| Compound | Theory | Remark | Thermodynamic threshold (T = 0 K) [eV] |
|---|---|---|---|
| the gas-phase dissociative ionization e⁻ + ZnMe(NiPr2) → Zn(NiPr2)⁺ + CH3 + 2 e⁻ | r²SCAN-D4//ωB97X-D3(BJ) | not checked against measurements; a ground state's spin is unsure | 9.87 |